Within mBEEF, Ca$_2$AlF$_8$ in C2/m (remark: doubtful: it includes the strain energy of another functional's geometry) is found to have an energy of formation of -3.6 eV/atom.
Substitutional Ag on the Pd site (site 2 of 2) in TiAl3-type TaPd$_3$ (1/27 substitution) was studied in PET-OMat-S (machine-learned potential), where its substitution energy equals 1.2 eV.
Within PET-OMAD-S (machine-learned potential), Ir$_4$PtAl$_5$ in P4/mmm (remark: doubtful: it relaxed to a cell whose proportions differ from the given one's by over 8%; without LO-TO splitting) is found to have a top optical phonon of 411 cm-1.
Within r²SCAN, substitutional Ru on the Co site in EuCo$_2$P$_2$ in I4/mmm (1/10 substitution) (remark: doubtful: it relaxed to a cell whose proportions differ from the given one's by over 8%) is found to have a density of states within about 0.4 eV of the Fermi level of 0.973 states/eV per atom, a spin polarisation near the Fermi level of 59.03 %, a net spin moment of the cell of 39.59 μB and a largest spin moment on one atom of 6.804 μB.